Computed values

According to r2SCAN meta-GGA, a neutral Cr-on-Ga antisite in CrGaAl2 in I4/mmm (32-atom cell, from the pure elements) has a formation energy of 0.43 eV.
At the SevenNet-l3i5 (machine-learned potential) level, a neutral copper interstitial (Cuᵢ) in KNaTiF₆ in P312 (relative to the pure elements, supercell of 27 atoms) shows a formation energy of 2.43 eV.
At the MACE-MPA-0 (machine-learned potential) level, a neutral tungsten-on-tantalum antisite (W_Ta) in TaW₄Mo in P2₁/m (relative to the pure elements, supercell of 24 atoms) shows a formation energy of 0.42 eV.
At the SOGGA level, a neutral copper-on-tin antisite (Cu_Sn) (site 2 of 3) in Ni₂Au₃CuSn₆ in P-3m1 (relative to the pure elements, supercell of 36 atoms) (remark: doubtful: it includes the strain energy of another functional's geometry) shows a formation energy of 1.69 eV.
According to GGA-PBEsol, a neutral missing germanium atom (V_Ge) in Sr₃NiAl₃Ge₂ in P31m (relative to the pure elements, supercell of 27 atoms) has a formation energy of 0.94 eV.
At the HSE06 hybrid DFT level, a neutral missing strontium atom (V_Sr) (site 2 of 2) in SrBiO₃ in R3 (relative to the pure elements, supercell of 30 atoms) (remark: doubtful: it includes the strain energy of another functional's geometry) shows a formation energy of 7.76 eV.
At the r2SCAN meta-GGA level, a neutral missing tantalum atom (V_Ta) in Ta₃Ni in Pm-3n (32-atom cell, Ni-rich growth conditions) shows a formation energy of 2.45 eV.
At the r2SCAN+D3(BJ) level, a neutral lithium interstitial (Liᵢ) in TiHf₂NbO₈ in Cmmm (relative to the pure elements, supercell of 24 atoms) (remark: doubtful: it includes the strain energy of another functional's geometry) shows a formation energy of -0.58 eV.
According to LAK, a neutral titanium-on-aluminum antisite (Ti_Al) (next to 8 Al, 1 Ti and 3 W) in TiWAl₆ in C2/m (relative to the pure elements, supercell of 24 atoms) (remark: doubtful: it includes the strain energy of another functional's geometry) has a formation energy of 0.92 eV.
According to r2SCAN meta-GGA, a neutral missing fluorine atom (V_F) in RbCl₂F in P4/mmm (relative to the pure elements, supercell of 32 atoms) has a formation energy of 2.44 eV.
According to HSE06 hybrid DFT, a neutral missing antimony atom (V_Sb) (10-fold site) in Au₃In₄Sb₂ in P3m1 (relative to the pure elements, supercell of 36 atoms) (remark: doubtful: it includes the strain energy of another functional's geometry) has a formation energy of 0.26 eV.
At the r2SCAN+SOC level, a neutral missing silicon atom (V_Si) (site 4 of 6) in GeSi₆C₆Sn in Cm (relative to the pure elements, supercell of 42 atoms) (remark: doubtful: it includes the strain energy of another functional's geometry) shows a formation energy of 5.72 eV.
According to HSE06 hybrid DFT, a neutral missing cadmium atom (V_Cd) (site 3 of 5) in MgCd₅S₆ in P3m1 (relative to the pure elements, supercell of 48 atoms) (remark: doubtful: it includes the strain energy of another functional's geometry) has a formation energy of 5.02 eV.
At the optB88-vdW level, a neutral missing oxygen atom (V_O) (site 1 of 3) in Sn₂O₃ in C2/m (30-atom cell, O-rich growth conditions) (remark: doubtful: it includes the strain energy of another functional's geometry) shows a formation energy of 3.44 eV.
At the GGA-PBEsol level, a neutral missing barium atom (V_Ba) (next to 10 Ba and 2 La) in Ba₈La in I4/mmm (27-atom cell, La-rich growth conditions) shows a formation energy of 1.30 eV.
According to DFT-LDA, neutral interstitial selenium (Seᵢ) in SnSSe in R3m (relative to the pure elements, supercell of 24 atoms) has a formation energy of 0.92 eV.
At the r2SCAN+D3(BJ) level, a neutral missing tin atom (V_Sn) (next to 1 Au and 1 Sn) in Sr₃AuSn₃ in P-1 (relative to the pure elements, supercell of 28 atoms) shows a formation energy of 2.15 eV.
At the PBEsol+D3(BJ) level, a neutral missing silver atom (V_Ag) (site 2 of 5) in Ag₅Al₇ in Pm (24-atom cell, Al-rich growth conditions) (remark: doubtful: it includes the strain energy of another functional's geometry) shows a formation energy of 1.09 eV.
At the r2SCAN meta-GGA level, a neutral oxygen interstitial (Oᵢ) in MgScZr in P4/nmm (relative to the pure elements, supercell of 24 atoms) shows a formation energy of -5.89 eV.
At the HSE06 hybrid DFT level, a neutral As vacancy (site 3 of 3) in Ca2Cu3NiAs4 in P-4m2 (30-atom cell, from the pure elements) (remark: doubtful: it includes the strain energy of another functional's geometry) shows a formation energy of 2.94 eV.
At the r2SCAN+D3(BJ) level, a neutral hafnium-on-tellurium antisite (Hf_Te) (site 4 of 4) in Hf₃TiSe₄Te₄ in P3m1 (relative to the pure elements, supercell of 36 atoms) shows a formation energy of 3.71 eV.
According to r2SCAN meta-GGA, a neutral Ge vacancy (next to 6 Hf and 3 Mo) in HfMoGe in P31m (27-atom cell, from the pure elements) has a formation energy of 3.33 eV.
According to r2SCAN meta-GGA, a neutral missing palladium atom (V_Pd) (next to 4 Nb and 8 Pd) in CaNbPd₆ in P4/mmm (relative to the pure elements, supercell of 32 atoms) has a formation energy of 1.88 eV.
According to DFT-LDA, neutral interstitial magnesium (Mgᵢ) in Mg₂Cd₂Zn₃S₇ in P1 (relative to the pure elements, supercell of 28 atoms) (remark: doubtful: it includes the strain energy of another functional's geometry) has a formation energy of 1.19 eV.